First-principles data

the reaction [Zr(OH)₂(H₂O)₆]²⁺ + NH₃ ⇌ [Zr(NH₃)(OH)₂(H₂O)₅]²⁺ + H₂O in aqueous solution was studied in r2SCAN-D4/SMD//B3LYP-D4 with 12 explicit outer waters (remark: not checked against measurements, and ωB97M-V/SMD's mean absolute error on binding constants is 1.8 log units), where its log10(K_eq) at T = 25 °C equals -0.4.